zinc-blende Si₀.₅Ge₀.₅ in F4̄3m, pair made of a Si monovacancy and Sb replacing Si, ordered alloy, total magnetic moment 0 μB for q = +1 and 1 μB for q = 0 by HSE06 (remark: the same atoms are lower as another defect; the spin is unsure) -> mass-weighted displacement ΔQ between the charge states (+1/0) 2.68 amu^½ Å, largest displacement of an atom between the charge states (+1/0) 0.14 Å
4H-carborundum, pair made of F replacing C and a C-on-Si antisite defect, hk pair with h on the Si sublattice and k on the C sublattice, net magnetic moment 1 μB when the charge is +2 and 0 μB when it is +1 by HISS (remark: may be a broken-symmetry spin state) -> mass-weighted displacement ΔQ between the charge states (+2/+1) 3.52 amu^½ Å, largest displacement of an atom between the charge states (+2/+1) 0.71 Å
diamond cubic elemental silicon in Fd3̄m, substitutional O dopant, net spin moment: 1 μB for charge +1, 0 μB for charge 0 by HISS (remark: it has rearranged away from the named sites) -> mass-weighted displacement ΔQ between the charge states (+1/0) 5.40 amu^½ Å, largest displacement of an atom between the charge states (+1/0) 0.67 Å
zinc-blende gallium(III) phosphide in F4̄3m, Mo replacing Ga, net spin moment: 1 μB for charge 0, 0 μB for charge -1 by DD-r2SCAN -> mass-weighted displacement ΔQ between the charge states (0/-1) 0.95 amu^½ Å, largest displacement of an atom between the charge states (0/-1) 0.03 Å
beta-gallia in C2/m, pair made of a Ga monovacancy and Zr replacing Ga, first Ga site 4-coordinate by O, mean 1.84 Å, second Ga site 4-coordinate by O, mean 1.84 Å, spin-only moments 1 μB (charge +1) and 2 μB (charge 0), charge +1 in a higher-lying local minimum by DD-r2SCAN (remark: it has rearranged away from the named sites; one charge is never the lowest (negative U); may be a broken-symmetry spin state; its two charges lie on unlike sites) -> mass-weighted displacement ΔQ between the charge states (+1/0) 2.93 amu^½ Å, largest displacement of an atom between the charge states (+1/0) 0.21 Å
alpha-quartz silicon dioxide in P3₂21, pair made of Zr replacing Si and Zr replacing Si, spin state with total moment 0 μB for defect charge 0 and 1 μB for defect charge -1, metastable form of the defect at charge 0 by HISS (remark: the same atoms are lower as another defect; the pair isn't bound at some charges) -> mass-weighted displacement ΔQ between the charge states (0/-1) 5.00 amu^½ Å, largest displacement of an atom between the charge states (0/-1) 0.54 Å
cubic diamond (carbon), substitutional Pt dopant, net spin moment: 3 μB for charge -1, 2 μB for charge -2 by HSE06 -> mass-weighted displacement ΔQ between the charge states (-1/-2) 1.46 amu^½ Å, largest displacement of an atom between the charge states (-1/-2) 0.10 Å
nitrogen on the oxygen site near the interface of a-Al₂O₃ on a-InGaZnO₄, 2.7 Å from interface 2 in a-InGaZnO₄, coordinated by 1 Ga, 2 In and 1 Zn by HSE06 (remark: one site in one model; the glass itself may hold the carrier; the defect moves or rebonds away from this site; includes a wider rearrangement of the stack; not converged with the cell's size; an unsure charge correction; this method missed its lab check; includes rebonding) -> mass-weighted displacement ΔQ between the charge states (+4/-1) 44.6 amu^½ Å
rutile germanium oxide, Tc replacing Ge, net spin moment: 3 μB for charge 0, 2 μB for charge -1 by HISS -> mass-weighted displacement ΔQ between the charge states (0/-1) 0.85 amu^½ Å, largest displacement of an atom between the charge states (0/-1) 0.05 Å
As-vacancy defect close to the Al₂O₃-on-GaAs(001) interface (GaAs termination: Ga), 4.7 Å deep in GaAs, measured from interface 1 (upper cation-terminated (001) face of GaAs against Al₂O₃), 4 Ga neighbours by HSE06 (remark: one site in one model; the defect moves or rebonds away from this site; this method missed its lab check; includes rebonding) -> mass-weighted displacement ΔQ between the charge states (-1/-3) 14.9 amu^½ Å
beta-Si3N4 in P63/m, Hf on Si's site next to Mg on Si's site, net spin 0 μB at charge 0 and 1 μB at charge -1 by HSE06 -> mass-weighted displacement ΔQ between the charge states (0/-1) 4.45 amu^½ Å, largest displacement of an atom between the charge states (0/-1) 0.88 Å
monoclinic hafnium dioxide, pair made of an O monovacancy and N replacing O, first O site 4-coordinate by Hf, mean 2.20 Å, second O site 3-coordinate by Hf, mean 2.08 Å, spin-only moments 1 μB (charge 0) and 0 μB (charge -1), charge -1 in a higher-lying local minimum by HISS -> mass-weighted displacement ΔQ between the charge states (0/-1) 3.31 amu^½ Å, largest displacement of an atom between the charge states (0/-1) 0.16 Å